First-principles data

| crystal | system | theory | r(C-Si), bond formed, in the product geometry [Å] | length of the newly formed C-C bond in the product [Å] |
|---|---|---|---|---|
| otherwise H-passivated 4H-SiC(000$\bar{1}$) surface with bilayer-high steps | reaction C2H2(g) → C2H2* (addition to dangling bonds; one C atom bonds to each site) at an atom of a step's edge and the lower terrace's nearest (bare Si and bare C), 2.62 nm² simulation cell | r²SCAN+rVV10 | 1.88 | 1.51 |